Simulation summary

Calculations on In4TeN3 [Pm-3m] with LDA yield a N(E) within ~0.4 eV of EF of 0.148 states/eV per atom. Calculations on Sc6Bi3TeSe2 [C2/m] with PBEsol yield a lowest q = 0 optical phonon frequency ν_opt (minus sign if imaginary) of 50.49 cm⁻¹. With PBEsol, we obtain for CeCuOSe [No. 129] a calculated Eg of 0.0 eV. With r2SCAN, we obtain for ditantalum silicide (Ta2Si) [No. 140] ((110)-plane biaxial strain: -1.2%) a length of lattice vector a of 6.162 Å, a unit-cell parameter c of 4.983 Å, a D_calc of 13.70 g/cm^3, an average nearest-neighbor distance of 2.578 Å, a minimum distance from Ta to its nearest neighbors of 2.607 Å and a maximum first-shell bond length around tantalum of 3.292 Å. Measurements on unstrained Ta2Si (C16, I4/mcm) find a = 6.142, c = 5.029 Å. Measurements on unstrained Ta2Si (I4/mcm) find a density of 13.554 g/cm³ (X-ray).